DFT results

Formula	System	Method	Remark	Result
the reaction RuCl2(CO)* → RuCl2* + CO* on Al/Ru-terminated RuAl(110)	-	r2SCAN+rVV10//rev-vdW-DF2	the same calculation in rev-vdW-DF2 missed its lab check; the saddle has no imaginary mode on a rigid slab; the saddle is mainly another motion than the bond's breaking; the slab's lower magnetic state isn't used	activation energy (E_a) relative to the adsorbed reactant state 0.32 eV
the reaction Rh(C2H4)2(acac)* → Rh(C2H4)2* + acac* on Rh(211) precovered with 4.5 Si per nm²	1.78 nm² cell, acac: acetylacetonate	r2SCAN+rVV10//rev-vdW-DF2	the same calculation in rev-vdW-DF2 missed its lab check on clean surfaces' barriers; the slab's lower magnetic state isn't used	activation energy (E_a) relative to the adsorbed reactant state 0.67 eV; transition-state level on the energy profile, with the gas-phase reactant as zero -3.10 eV
dissociation of adsorbed N2O to adsorbed N2 and O on Ru(0001) with 2.5 preadsorbed acetylacetonate ligands per nm²	1.59 nm² cell, acac: acetylacetonate	rev-vdW-DF2	this method missed its lab check on clean surfaces' barriers	activation energy (E_a) relative to the adsorbed reactant state 0.12 eV; E_a of the reverse step, with the products adsorbed apart as the reference 2.76 eV; transition-state level on the energy profile, with the gas-phase reactant as zero -1.24 eV
CCHC* dissociation into CHC* and C* on Ir(211) with 5.5 preadsorbed O atoms per nm²	A = 1.09 nm²	rev-vdW-DF2	this method missed its lab check on clean surfaces' barriers	activation energy (E_a) relative to the adsorbed reactant state 1.43 eV; E_a of the reverse step, with the products adsorbed apart as the reference 1.95 eV; ΔE_TS relative to the clean surface (gas-phase reference for both) 0.87 eV
Cl dissociation step Mo((CH3)3CN)2Cl2* → Mo((CH3)3CN)2Cl* + Cl* on molybdenum(110) at an H precoverage of 11.4 nm⁻²	A = 1.75 nm²	rev-vdW-DF2	this method missed its lab check on clean surfaces' barriers; the barrier may be too high, as the path starts above the reactants' lowest state	activation energy (E_a) relative to the adsorbed reactant state 0.56 eV; transition-state level on the energy profile, with the gas-phase reactant as zero -3.67 eV
SiHCl3* → SiCl3* + H* over Si-terminated CoSi2(111) in the presence of 6.3 CH2CHCH2 per nm²	A = 1.12 nm²	optB88-vdW//rev-vdW-DF2	the same calculation in rev-vdW-DF2 missed its lab check on clean surfaces' barriers; the surface itself rearranges; the barrier may be too high, as the path starts above the reactants' lowest state; the layer rearranges into a higher form than its reference, and a lower one may exist; the search may have missed a lower arrangement of the layer; the barrier may be too low, as DFT didn't follow the whole path	activation energy (E_a) relative to the adsorbed reactant state 2.06 eV